Relaxed structures from a DFT study of these cases:
- bis(acetylacetonato)dioxomolybdenum adsorbed on TiN(111), with a full layer of O in the places of the next N, and H on one O in three
- the reaction O-H* + MoO2(acac)2 → O-MoO2(acac)* + Hacac (MoO2(acac)2 = bis(acetylacetonato)dioxomolybdenum) on TiN(111), with a full layer of O in the places of the next N, and H on one O in three

They can include metastable forms and reference structures, such as a clean host or a free molecule. Learned potentials proposed many of the starting structures, and made any amorphous part.

A slab (C10H21MoN63O48Ti84), relaxed in r2SCAN+rVV10 with the first 84 atoms held:
227
Lattice="13.6884 0 0 -6.8442 11.8545 0 0 0 32.5" pbc="T T F"
O 4.563 0 6
O 1.63 0.564 6
O 12.385 1.129 6
O 9.452 1.694 6
O 6.518 2.258 6
O 3.585 2.822 6
O 0.652 3.387 6
O -2.281 3.952 6
O 8.474 4.516 6
O 5.541 5.08 6
O 2.607 5.645 6
O -0.326 6.21 6
O -3.259 6.774 6
O 7.496 7.338 6
O 4.563 7.903 6
O 1.63 8.468 6
O -1.304 9.032 6
O -4.237 9.596 6
O 6.518 10.161 6
O 3.585 10.726 6
O 0.652 11.29 6
Ti 9.126 0 6.95
Ti 6.192 0.564 6.95
Ti 3.259 1.129 6.95
Ti 0.326 1.694 6.95
Ti 11.081 2.258 6.95
Ti 8.148 2.822 6.95
Ti 5.215 3.387 6.95
Ti 2.281 3.952 6.95
Ti -0.652 4.516 6.95
Ti 10.103 5.08 6.95
Ti 7.17 5.645 6.95
Ti 4.237 6.21 6.95
Ti 1.304 6.774 6.95
Ti -1.63 7.338 6.95
Ti -4.563 7.903 6.95
Ti 6.192 8.468 6.95
Ti 3.259 9.032 6.95
Ti 0.326 9.596 6.95
Ti -2.607 10.161 6.95
Ti -5.541 10.726 6.95
Ti 5.215 11.29 6.95
N 0 0 8.17
N 10.755 0.564 8.17
N 7.822 1.129 8.17
N 4.889 1.694 8.17
N 1.956 2.258 8.17
N -0.978 2.822 8.17
N 9.778 3.387 8.17
N 6.844 3.952 8.17
N 3.911 4.516 8.17
N 0.978 5.08 8.17
N -1.956 5.645 8.17
N 8.8 6.21 8.17
N 5.866 6.774 8.17
N 2.933 7.338 8.17
N 0 7.903 8.17
N -2.933 8.468 8.17
N 7.822 9.032 8.17
N 4.889 9.596 8.17
N 1.956 10.161 8.17
N -0.978 10.726 8.17
N -3.911 11.29 8.17
Ti 4.563 0 9.389
Ti 1.63 0.564 9.389
Ti 12.385 1.129 9.389
Ti 9.452 1.694 9.389
Ti 6.518 2.258 9.389
Ti 3.585 2.822 9.389
Ti 0.652 3.387 9.389
Ti -2.281 3.952 9.389
Ti 8.474 4.516 9.389
Ti 5.541 5.08 9.389
Ti 2.607 5.645 9.389
Ti -0.326 6.21 9.389
Ti -3.259 6.774 9.389
Ti 7.496 7.338 9.389
Ti 4.563 7.903 9.389
Ti 1.63 8.468 9.389
Ti -1.304 9.032 9.389
Ti -4.237 9.596 9.389
Ti 6.518 10.161 9.389
Ti 3.585 10.726 9.389
Ti 0.652 11.29 9.389
N 9.122 0.003 10.614
N 6.196 0.566 10.614
N 3.259 1.126 10.612
N 0.322 1.699 10.61
N 11.084 2.261 10.613
N 8.148 2.818 10.614
N 5.211 3.389 10.613
N 2.285 3.955 10.611
N -0.653 4.514 10.612
N 10.102 5.082 10.613
N 7.175 5.646 10.612
N 4.235 6.206 10.612
N 1.3 6.779 10.614
N -1.625 7.34 10.614
N 9.127 7.898 10.612
N 6.188 8.471 10.611
N 3.261 9.034 10.612
N 0.325 9.593 10.616
N -2.61 10.163 10.613
N -5.536 10.727 10.61
N 5.212 11.287 10.611
Ti 0 0.004 11.822
Ti 10.755 0.566 11.834
Ti 4.888 1.694 11.838
Ti 1.957 2.262 11.828
Ti -0.98 2.827 11.849
Ti 9.777 3.388 11.839
Ti 6.845 3.951 11.834
Ti 3.91 4.517 11.85
Ti 0.978 5.084 11.834
Ti -1.954 5.645 11.84
Ti 8.802 6.208 11.849
Ti 5.867 6.774 11.829
Ti 2.932 7.341 11.836
Ti -2.93 8.468 11.835
Ti 7.825 9.031 11.824
Ti 4.885 9.598 11.849
Ti 1.956 10.162 11.838
Ti -0.981 10.725 11.84
Ti -3.91 11.292 11.849
Ti 7.82 1.129 11.853
Ti -0.001 7.903 11.852
N 1.637 0.556 13.056
N 12.384 1.141 13.061
N 9.441 1.691 13.071
N 6.528 2.25 13.069
N 3.586 2.835 13.067
N 0.64 3.388 13.063
N -2.272 3.945 13.074
N 8.477 4.529 13.07
N 5.529 5.076 13.065
N 2.616 5.637 13.067
N -0.323 6.222 13.071
N -3.27 6.769 13.069
N 7.505 7.331 13.06
N 4.563 7.917 13.065
N 1.624 8.467 13.075
N -1.298 9.028 13.074
N -4.233 9.61 13.063
N 6.508 10.159 13.054
N 3.592 10.716 13.07
N 0.654 11.303 13.071
N -2.294 11.848 13.07
Ti 3.269 1.199 14.241
Ti 0.38 1.639 14.228
Ti 5.275 3.334 14.248
Ti 2.203 3.924 14.247
Ti 7.094 5.62 14.246
Ti 4.254 6.292 14.244
Ti 1.365 6.722 14.249
Ti -1.706 7.316 14.249
Ti -4.552 7.983 14.24
Ti 6.244 8.42 14.243
Ti -5.617 10.7 14.242
Ti 5.225 11.359 14.249
Ti 6.113 0.538 14.252
Ti 11.006 2.235 14.253
Ti 8.162 2.904 14.252
Ti -0.637 4.598 14.257
Ti 10.165 5.03 14.259
Ti 3.195 9.011 14.279
Ti 0.341 9.678 14.251
Ti -2.554 10.117 14.265
Ti 2.346 11.804 14.253
O 7.827 9.035 15.245
O -0.001 0.005 15.252
O 10.761 0.569 15.272
O 4.884 1.695 15.271
O 1.945 2.255 15.26
O 9.777 3.385 15.278
O 6.841 3.954 15.27
O 0.981 5.077 15.277
O -1.954 5.649 15.278
O 5.869 6.775 15.259
O 2.934 7.334 15.269
O -2.939 8.466 15.275
O 1.953 10.164 15.272
O -0.979 10.726 15.276
O 7.821 1.129 15.385
O -0.966 2.815 15.373
O 3.915 4.521 15.381
O 8.792 6.219 15.383
O 0.001 7.904 15.386
O 4.906 9.601 15.35
O -3.937 11.291 15.389
H 7.819 1.119 16.347
H -0.853 2.733 16.329
H 3.954 4.57 16.341
H 8.746 6.263 16.344
H 0.023 7.905 16.348
H 5.205 9.624 16.3
H -4.135 11.306 16.344
H 3.604 1.392 17.273
H -2.938 8.541 17.542
O 6.202 9.764 17.568
H 2.853 2.931 17.755
H 10.983 2.012 17.913
O -5.31 11.814 17.89
C 1.587 1.219 18.02
C 2.93 1.87 17.982
H 0.545 3.09 18.182
C 0.444 2.015 18.265
H -1.786 3.401 18.535
C -0.784 1.497 18.628
C -2.946 8.436 18.633
C 11.677 2.347 18.691
O -5.108 9.302 18.828
O 12.708 0.261 18.948
H -3.313 7.43 18.851
H 3.365 1.758 18.982
H -1.937 8.548 19.023
Mo 6.937 10.436 18.96
C -3.882 9.441 19.217
H 11.176 2.21 19.651
C -3.443 10.412 20.098
O 6.154 9.691 20.253
H -2.395 10.413 20.361
O -5.52 11.462 20.483
C -4.29 11.349 20.728
H 2.7 1.403 21.662
C 3.113 0.402 21.784
H 4.2 0.436 21.772
H 2.786 0.039 22.762

A slab (C10H21MoN63O48Ti84), relaxed in r2SCAN+rVV10 with the first 84 atoms held:
227
Lattice="13.6884 0 0 -6.8442 11.8545 0 0 0 32.5" pbc="T T F"
O 4.563 0 6
O 1.63 0.564 6
O 12.385 1.129 6
O 9.452 1.694 6
O 6.518 2.258 6
O 3.585 2.822 6
O 0.652 3.387 6
O -2.281 3.952 6
O 8.474 4.516 6
O 5.541 5.08 6
O 2.607 5.645 6
O -0.326 6.21 6
O -3.259 6.774 6
O 7.496 7.338 6
O 4.563 7.903 6
O 1.63 8.468 6
O -1.304 9.032 6
O -4.237 9.596 6
O 6.518 10.161 6
O 3.585 10.726 6
O 0.652 11.29 6
Ti 9.126 0 6.95
Ti 6.192 0.564 6.95
Ti 3.259 1.129 6.95
Ti 0.326 1.694 6.95
Ti 11.081 2.258 6.95
Ti 8.148 2.822 6.95
Ti 5.215 3.387 6.95
Ti 2.281 3.952 6.95
Ti -0.652 4.516 6.95
Ti 10.103 5.08 6.95
Ti 7.17 5.645 6.95
Ti 4.237 6.21 6.95
Ti 1.304 6.774 6.95
Ti -1.63 7.338 6.95
Ti -4.563 7.903 6.95
Ti 6.192 8.468 6.95
Ti 3.259 9.032 6.95
Ti 0.326 9.596 6.95
Ti -2.607 10.161 6.95
Ti -5.541 10.726 6.95
Ti 5.215 11.29 6.95
N 0 0 8.17
N 10.755 0.564 8.17
N 7.822 1.129 8.17
N 4.889 1.694 8.17
N 1.956 2.258 8.17
N -0.978 2.822 8.17
N 9.778 3.387 8.17
N 6.844 3.952 8.17
N 3.911 4.516 8.17
N 0.978 5.08 8.17
N -1.956 5.645 8.17
N 8.8 6.21 8.17
N 5.866 6.774 8.17
N 2.933 7.338 8.17
N 0 7.903 8.17
N -2.933 8.468 8.17
N 7.822 9.032 8.17
N 4.889 9.596 8.17
N 1.956 10.161 8.17
N -0.978 10.726 8.17
N -3.911 11.29 8.17
Ti 4.563 0 9.389
Ti 1.63 0.564 9.389
Ti 12.385 1.129 9.389
Ti 9.452 1.694 9.389
Ti 6.518 2.258 9.389
Ti 3.585 2.822 9.389
Ti 0.652 3.387 9.389
Ti -2.281 3.952 9.389
Ti 8.474 4.516 9.389
Ti 5.541 5.08 9.389
Ti 2.607 5.645 9.389
Ti -0.326 6.21 9.389
Ti -3.259 6.774 9.389
Ti 7.496 7.338 9.389
Ti 4.563 7.903 9.389
Ti 1.63 8.468 9.389
Ti -1.304 9.032 9.389
Ti -4.237 9.596 9.389
Ti 6.518 10.161 9.389
Ti 3.585 10.726 9.389
Ti 0.652 11.29 9.389
N 9.123 0.005 10.615
N 6.196 0.567 10.615
N 3.259 1.125 10.614
N 0.323 1.697 10.614
N 11.084 2.26 10.613
N 8.146 2.818 10.613
N 5.212 3.389 10.612
N 2.286 3.951 10.611
N -0.653 4.511 10.612
N 10.1 5.082 10.612
N 7.174 5.645 10.611
N 4.237 6.205 10.61
N 1.299 6.777 10.61
N -1.627 7.341 10.612
N 9.126 7.899 10.613
N 6.19 8.472 10.611
N 3.262 9.037 10.611
N 0.325 9.595 10.613
N -2.61 10.165 10.614
N -5.537 10.728 10.613
N 5.214 11.289 10.613
Ti 0 0.002 11.839
Ti 10.757 0.566 11.84
Ti 4.888 1.697 11.839
Ti 1.957 2.257 11.836
Ti 9.775 3.386 11.834
Ti 6.844 3.95 11.837
Ti 3.911 4.516 11.848
Ti 0.978 5.078 11.826
Ti -1.958 5.644 11.828
Ti 8.798 6.21 11.848
Ti 5.869 6.775 11.827
Ti 2.933 7.34 11.821
Ti -0.002 7.905 11.85
Ti -2.932 8.468 11.836
Ti 7.823 9.033 11.834
Ti 4.889 9.601 11.848
Ti 1.954 10.165 11.834
Ti -0.976 10.727 11.839
Ti 7.822 1.132 11.853
Ti -0.981 2.822 11.851
Ti -3.912 11.292 11.853
N 1.638 0.557 13.072
N 12.386 1.14 13.075
N 9.439 1.691 13.071
N 6.522 2.255 13.074
N 3.589 2.837 13.071
N 0.642 3.382 13.066
N -2.272 3.942 13.066
N 8.476 4.529 13.066
N 5.53 5.075 13.064
N 2.614 5.638 13.056
N -0.326 6.221 13.059
N -3.267 6.772 13.067
N 7.508 7.331 13.061
N 4.563 7.917 13.053
N 1.617 8.467 13.061
N -1.293 9.024 13.072
N -4.235 9.61 13.068
N 6.506 10.161 13.068
N 3.596 10.72 13.07
N 0.653 11.299 13.074
N -2.293 11.851 13.07
Ti 3.275 1.209 14.25
Ti 2.213 3.931 14.249
Ti -0.632 4.599 14.245
Ti 10.167 5.03 14.243
Ti 7.094 5.625 14.239
Ti 4.247 6.285 14.229
Ti 1.361 6.73 14.239
Ti -4.55 7.983 14.247
Ti 6.252 8.419 14.233
Ti 3.182 9.006 14.242
Ti 2.339 11.802 14.249
Ti 6.115 0.541 14.251
Ti 0.385 1.641 14.252
Ti 11.003 2.233 14.255
Ti 8.161 2.906 14.25
Ti 5.267 3.341 14.269
Ti -1.696 7.318 14.265
Ti 0.337 9.665 14.272
Ti -2.545 10.108 14.251
Ti -5.618 10.699 14.252
Ti 5.229 11.371 14.264
O 0.979 5.078 15.248
O 2.938 7.344 15.248
O 0.002 0.001 15.279
O 10.752 0.564 15.279
O 4.887 1.694 15.276
O 1.956 2.262 15.275
O 9.776 3.392 15.27
O 6.843 3.959 15.276
O -1.954 5.642 15.262
O 5.857 6.782 15.255
O -2.938 8.466 15.266
O 7.817 9.027 15.273
O 1.963 10.159 15.273
O -0.979 10.73 15.27
O 7.821 1.132 15.385
O -0.974 2.833 15.385
O 3.897 4.544 15.393
O 8.804 6.209 15.379
O 0.002 7.895 15.351
O 4.887 9.579 15.371
O -3.91 11.29 15.385
H 7.815 1.129 16.347
H -0.964 2.889 16.346
H 3.816 4.739 16.344
H 8.856 6.192 16.34
H 0.179 7.664 16.301
H 4.888 9.42 16.324
H -3.895 11.276 16.347
H 6.018 4.999 17.233
H 2.088 2.364 17.544
O 0.876 6.895 17.562
H 6.973 6.403 17.775
O 3.737 6.053 17.884
H 3.402 10.747 17.879
C 6.088 5.8 17.969
C 4.854 6.638 18.009
H 5.952 8.478 18.17
C 4.971 8.028 18.251
H 5.054 10.652 18.525
C 2.014 2.316 18.636
C 3.907 8.831 18.615
C 4.027 10.319 18.671
O 1.672 4.619 18.835
H 0.966 2.12 18.873
O 2.74 8.382 18.936
H 2.631 1.503 19.014
H 6.192 5.338 18.958
Mo 1.826 6.609 18.956
C 2.413 3.63 19.218
H 3.645 10.691 19.623
C 3.479 3.741 20.092
O 0.79 6.922 20.247
H 4.011 2.838 20.352
O 3.334 6.064 20.479
C 3.86 4.946 20.722
H 5.55 4.028 21.713
H 5.539 5.818 21.704
C 4.927 4.919 21.776
H 4.446 4.934 22.758

A slab (C10H21MoN63O48Ti84, net moment 0.8 μB), relaxed in r2SCAN+rVV10 with the first 84 atoms held:
227
Lattice="13.6884 0 0 -6.8442 11.8545 0 0 0 32.5" pbc="T T F"
O 4.563 0 6
O 1.63 0.564 6
O 12.385 1.129 6
O 9.452 1.694 6
O 6.518 2.258 6
O 3.585 2.822 6
O 0.652 3.387 6
O -2.281 3.952 6
O 8.474 4.516 6
O 5.541 5.08 6
O 2.607 5.645 6
O -0.326 6.21 6
O -3.259 6.774 6
O 7.496 7.338 6
O 4.563 7.903 6
O 1.63 8.468 6
O -1.304 9.032 6
O -4.237 9.596 6
O 6.518 10.161 6
O 3.585 10.726 6
O 0.652 11.29 6
Ti 9.126 0 6.95
Ti 6.192 0.564 6.95
Ti 3.259 1.129 6.95
Ti 0.326 1.694 6.95
Ti 11.081 2.258 6.95
Ti 8.148 2.822 6.95
Ti 5.215 3.387 6.95
Ti 2.281 3.952 6.95
Ti -0.652 4.516 6.95
Ti 10.103 5.08 6.95
Ti 7.17 5.645 6.95
Ti 4.237 6.21 6.95
Ti 1.304 6.774 6.95
Ti -1.63 7.338 6.95
Ti -4.563 7.903 6.95
Ti 6.192 8.468 6.95
Ti 3.259 9.032 6.95
Ti 0.326 9.596 6.95
Ti -2.607 10.161 6.95
Ti -5.541 10.726 6.95
Ti 5.215 11.29 6.95
N 0 0 8.17
N 10.755 0.564 8.17
N 7.822 1.129 8.17
N 4.889 1.694 8.17
N 1.956 2.258 8.17
N -0.978 2.822 8.17
N 9.778 3.387 8.17
N 6.844 3.952 8.17
N 3.911 4.516 8.17
N 0.978 5.08 8.17
N -1.956 5.645 8.17
N 8.8 6.21 8.17
N 5.866 6.774 8.17
N 2.933 7.338 8.17
N 0 7.903 8.17
N -2.933 8.468 8.17
N 7.822 9.032 8.17
N 4.889 9.596 8.17
N 1.956 10.161 8.17
N -0.978 10.726 8.17
N -3.911 11.29 8.17
Ti 4.563 0 9.389
Ti 1.63 0.564 9.389
Ti 12.385 1.129 9.389
Ti 9.452 1.694 9.389
Ti 6.518 2.258 9.389
Ti 3.585 2.822 9.389
Ti 0.652 3.387 9.389
Ti -2.281 3.952 9.389
Ti 8.474 4.516 9.389
Ti 5.541 5.08 9.389
Ti 2.607 5.645 9.389
Ti -0.326 6.21 9.389
Ti -3.259 6.774 9.389
Ti 7.496 7.338 9.389
Ti 4.563 7.903 9.389
Ti 1.63 8.468 9.389
Ti -1.304 9.032 9.389
Ti -4.237 9.596 9.389
Ti 6.518 10.161 9.389
Ti 3.585 10.726 9.389
Ti 0.652 11.29 9.389
N 9.127 0.017 10.601
N 6.202 0.564 10.612
N 3.256 1.127 10.612
N 0.321 1.698 10.612
N 11.088 2.263 10.617
N 8.151 2.819 10.613
N 5.226 3.377 10.597
N 2.283 3.959 10.615
N -0.645 4.517 10.618
N 10.085 5.082 10.601
N 7.168 5.648 10.615
N 4.231 6.209 10.617
N 1.299 6.78 10.614
N -1.623 7.34 10.612
N 9.123 7.9 10.613
N 6.186 8.469 10.613
N 3.258 9.026 10.619
N 0.326 9.59 10.614
N -2.611 10.166 10.61
N -5.539 10.728 10.613
N 5.211 11.281 10.616
Ti -0.003 0.007 11.833
Ti 10.756 0.568 11.834
Ti 4.894 1.691 11.828
Ti 1.95 2.271 11.835
Ti 9.778 3.395 11.836
Ti 6.845 3.946 11.831
Ti 3.949 4.486 11.806
Ti -1.991 5.635 11.793
Ti 5.853 6.779 11.845
Ti -2.931 8.468 11.826
Ti 7.812 9.033 11.835
Ti 1.961 10.199 11.798
Ti -0.976 10.724 11.83
Ti 7.831 1.132 11.857
Ti -0.97 2.837 11.864
Ti 0.997 5.121 11.877
Ti 8.794 6.209 11.853
Ti 2.898 7.314 11.882
Ti 0.025 7.884 11.894
Ti 4.874 9.584 11.865
Ti -3.911 11.289 11.851
N 2.652 5.607 13.028
N -0.354 6.216 13.043
N 1.619 8.496 13.048
N 1.635 0.563 13.063
N 12.39 1.145 13.072
N 9.444 1.689 13.074
N 6.53 2.249 13.069
N 3.593 2.841 13.055
N 0.645 3.389 13.062
N -2.266 3.951 13.067
N 8.478 4.531 13.073
N 5.526 5.074 13.063
N -3.266 6.768 13.059
N 7.5 7.331 13.072
N 4.558 7.911 13.07
N -1.298 9.028 13.052
N -4.234 9.609 13.063
N 6.5 10.152 13.071
N 3.587 10.711 13.07
N 0.658 11.298 13.064
N -2.292 11.85 13.064
Ti 6.11 0.536 14.248
Ti 3.271 1.215 14.238
Ti 8.168 2.907 14.247
Ti 5.277 3.337 14.246
Ti 2.226 3.966 14.198
Ti -0.627 4.624 14.199
Ti 4.21 6.265 14.209
Ti -1.685 7.299 14.2
Ti -4.548 7.989 14.242
Ti 3.154 8.988 14.209
Ti 0.354 9.659 14.208
Ti -2.538 10.102 14.245
Ti -5.619 10.702 14.237
Ti 5.238 11.367 14.25
Ti 0.401 1.65 14.262
Ti 11.007 2.223 14.253
Ti 10.188 5.032 14.256
Ti 7.091 5.621 14.254
Ti 6.247 8.399 14.269
Ti 2.344 11.782 14.258
O 1.963 2.267 15.25
O 0.002 0.007 15.27
O 10.752 0.559 15.276
O 4.887 1.694 15.266
O 9.785 3.395 15.278
O 6.843 3.951 15.272
O -1.943 5.659 15.276
O 5.859 6.766 15.258
O -2.926 8.465 15.252
O 7.823 9.033 15.274
O 1.943 10.152 15.278
O -0.981 10.723 15.264
O 7.822 1.127 15.38
O -0.97 2.834 15.368
O 3.912 4.511 15.382
O 0.987 5.028 15.367
O 8.81 6.211 15.378
O 2.975 7.33 15.393
O 4.878 9.592 15.37
O -3.917 11.303 15.362
O -0.107 8.002 15.54
Ti 1.329 6.731 15.927
H 7.809 1.144 16.342
H -0.94 2.865 16.33
H 3.945 4.472 16.344
H 8.851 6.226 16.34
H 4.845 9.584 16.332
H -3.943 11.34 16.322
H -0.518 8.308 16.4
H -2.466 10.294 17.345
H 1.812 11.053 17.542
H 10.658 4.273 17.606
H -4.057 9.47 17.568
O 1.249 6.678 17.67
O -1.032 8.392 17.985
C -3.055 9.623 17.971
C -2.313 8.336 18.117
H -4.064 7.154 18.389
C -2.981 7.154 18.416
C 10.618 4.655 18.634
C 1.826 11.245 18.621
C -2.324 5.948 18.691
H 8.304 0.39 18.845
H 9.567 4.79 18.888
H 2.87 11.166 18.933
O -1.079 5.863 18.979
O 1.404 8.986 19.014
H -3.142 10.079 18.965
H 11.073 3.919 19.297
Mo 0.379 7.246 19.305
C 1.021 10.179 19.29
C -0.04 10.505 20.134
H -0.227 11.554 20.314
O 1.239 6.486 20.519
O -0.799 8.315 20.659
C -0.845 9.58 20.81
H -2.816 9.587 21.61
C -1.852 10.057 21.812
H -1.955 11.139 21.816
H -1.541 9.724 22.805

A slab (C10H21MoN63O48Ti84, net moment 0.9 μB), relaxed in r2SCAN+rVV10 with the first 84 atoms held:
227
Lattice="13.6884 0 0 -6.8442 11.8545 0 0 0 32.5" pbc="T T F"
O 4.563 0 6
O 1.63 0.564 6
O 12.385 1.129 6
O 9.452 1.694 6
O 6.518 2.258 6
O 3.585 2.822 6
O 0.652 3.387 6
O -2.281 3.952 6
O 8.474 4.516 6
O 5.541 5.08 6
O 2.607 5.645 6
O -0.326 6.21 6
O -3.259 6.774 6
O 7.496 7.338 6
O 4.563 7.903 6
O 1.63 8.468 6
O -1.304 9.032 6
O -4.237 9.596 6
O 6.518 10.161 6
O 3.585 10.726 6
O 0.652 11.29 6
Ti 9.126 0 6.95
Ti 6.192 0.564 6.95
Ti 3.259 1.129 6.95
Ti 0.326 1.694 6.95
Ti 11.081 2.258 6.95
Ti 8.148 2.822 6.95
Ti 5.215 3.387 6.95
Ti 2.281 3.952 6.95
Ti -0.652 4.516 6.95
Ti 10.103 5.08 6.95
Ti 7.17 5.645 6.95
Ti 4.237 6.21 6.95
Ti 1.304 6.774 6.95
Ti -1.63 7.338 6.95
Ti -4.563 7.903 6.95
Ti 6.192 8.468 6.95
Ti 3.259 9.032 6.95
Ti 0.326 9.596 6.95
Ti -2.607 10.161 6.95
Ti -5.541 10.726 6.95
Ti 5.215 11.29 6.95
N 0 0 8.17
N 10.755 0.564 8.17
N 7.822 1.129 8.17
N 4.889 1.694 8.17
N 1.956 2.258 8.17
N -0.978 2.822 8.17
N 9.778 3.387 8.17
N 6.844 3.952 8.17
N 3.911 4.516 8.17
N 0.978 5.08 8.17
N -1.956 5.645 8.17
N 8.8 6.21 8.17
N 5.866 6.774 8.17
N 2.933 7.338 8.17
N 0 7.903 8.17
N -2.933 8.468 8.17
N 7.822 9.032 8.17
N 4.889 9.596 8.17
N 1.956 10.161 8.17
N -0.978 10.726 8.17
N -3.911 11.29 8.17
Ti 4.563 0 9.389
Ti 1.63 0.564 9.389
Ti 12.385 1.129 9.389
Ti 9.452 1.694 9.389
Ti 6.518 2.258 9.389
Ti 3.585 2.822 9.389
Ti 0.652 3.387 9.389
Ti -2.281 3.952 9.389
Ti 8.474 4.516 9.389
Ti 5.541 5.08 9.389
Ti 2.607 5.645 9.389
Ti -0.326 6.21 9.389
Ti -3.259 6.774 9.389
Ti 7.496 7.338 9.389
Ti 4.563 7.903 9.389
Ti 1.63 8.468 9.389
Ti -1.304 9.032 9.389
Ti -4.237 9.596 9.389
Ti 6.518 10.161 9.389
Ti 3.585 10.726 9.389
Ti 0.652 11.29 9.389
N 9.125 0.002 10.613
N 6.197 0.566 10.614
N 3.259 1.126 10.614
N 0.322 1.697 10.614
N 11.081 2.259 10.611
N 8.146 2.818 10.613
N 5.213 3.388 10.61
N 2.285 3.95 10.609
N -0.654 4.511 10.612
N 10.1 5.083 10.612
N 7.173 5.645 10.612
N 4.237 6.206 10.608
N 1.3 6.777 10.611
N -1.627 7.341 10.611
N 9.125 7.9 10.612
N 6.19 8.473 10.611
N 3.264 9.037 10.612
N 0.325 9.595 10.613
N -2.61 10.165 10.614
N -5.537 10.728 10.614
N 5.216 11.291 10.612
Ti 0.001 0.001 11.841
Ti 10.757 0.566 11.84
Ti 7.828 1.126 11.84
Ti 4.894 1.692 11.833
Ti 1.95 2.256 11.831
Ti -0.988 2.82 11.843
Ti 9.775 3.387 11.836
Ti 6.846 3.946 11.831
Ti 3.912 4.515 11.845
Ti 0.974 5.074 11.82
Ti -1.957 5.645 11.83
Ti 8.796 6.209 11.847
Ti 5.869 6.781 11.824
Ti 2.937 7.346 11.817
Ti -2.934 8.468 11.834
Ti 7.823 9.032 11.836
Ti 4.891 9.607 11.842
Ti 1.955 10.164 11.835
Ti -0.977 10.728 11.838
Ti 0 7.903 11.85
Ti -3.91 11.294 11.853
N 2.612 5.64 13.049
N 1.639 0.557 13.07
N 12.388 1.142 13.072
N 9.436 1.691 13.069
N 6.514 2.262 13.074
N 3.587 2.834 13.062
N 0.654 3.388 13.068
N -2.268 3.942 13.066
N 8.477 4.529 13.064
N 5.532 5.076 13.056
N -0.326 6.219 13.057
N -3.265 6.772 13.068
N 7.507 7.332 13.062
N 4.563 7.905 13.06
N 1.619 8.469 13.059
N -1.292 9.025 13.069
N -4.235 9.611 13.068
N 6.503 10.158 13.07
N 3.597 10.717 13.069
N 0.652 11.299 13.073
N -2.294 11.852 13.068
Ti 6.114 0.55 14.246
Ti 3.275 1.21 14.247
Ti 0.387 1.648 14.244
Ti 8.153 2.904 14.246
Ti -0.623 4.598 14.246
Ti 10.168 5.029 14.244
Ti 7.096 5.623 14.236
Ti 1.353 6.738 14.235
Ti -4.549 7.983 14.247
Ti 6.248 8.413 14.241
Ti 3.187 8.999 14.244
Ti 2.337 11.802 14.248
Ti 11.004 2.233 14.253
Ti 5.213 3.385 14.305
Ti 2.274 3.953 14.298
Ti 4.239 6.227 14.271
Ti -1.685 7.322 14.271
Ti 0.337 9.656 14.281
Ti -2.544 10.109 14.25
Ti -5.62 10.701 14.253
Ti 5.229 11.37 14.263
O 0.987 5.075 15.249
O 2.938 7.339 15.243
O 0.004 0.006 15.275
O 10.752 0.566 15.274
O 4.89 1.7 15.27
O 1.955 2.266 15.271
O 9.772 3.391 15.264
O 6.839 3.954 15.266
O 3.894 4.543 15.308
O -1.95 5.641 15.256
O 5.86 6.776 15.254
O 0.003 7.895 15.331
O -2.937 8.467 15.262
O 7.818 9.027 15.267
O 1.963 10.157 15.266
O -0.978 10.734 15.263
O 7.82 1.13 15.383
O -0.976 2.832 15.383
O 8.803 6.209 15.378
O 4.885 9.582 15.383
O -3.91 11.291 15.383
H 7.813 1.125 16.345
H -0.97 2.88 16.345
H 8.839 6.205 16.339
H 0.158 7.596 16.321
H 4.861 9.478 16.343
H -3.891 11.278 16.345
H 5.705 4.865 17.023
H 3.42 5.281 16.974
H 1.465 2.323 17.478
O 0.513 6.946 17.521
O 3.362 5.927 17.72
C 5.718 5.449 17.943
H 6.675 5.96 18.022
C 4.6 6.416 18.006
H 3.465 10.665 18.327
C 4.733 7.715 18.438
C 1.258 2.321 18.555
H 5.749 8.072 18.565
H 0.176 2.249 18.686
O 1.083 4.641 18.762
H 5.63 4.738 18.775
C 3.708 8.601 18.794
O 2.467 8.233 18.942
H 1.738 1.456 19.008
Mo 1.366 6.641 19.012
C 1.746 3.606 19.138
C 3.969 10.044 19.076
H 5.034 10.27 19.055
C 2.839 3.629 19.996
H 3.558 10.322 20.049
H 3.311 2.688 20.238
O 0.246 6.98 20.215
O 2.859 5.954 20.395
C 3.321 4.794 20.611
H 5.208 5.441 21.338
C 4.439 4.714 21.606
H 4.871 3.718 21.67
H 4.057 5.004 22.587
